First-principles data

At the N12 level, the (1 1 0) face of orthorhombic S1 Se2 Sn2 Te1 (Imm2) (5.4 Å thick film) shows a work function of 4.4 eV.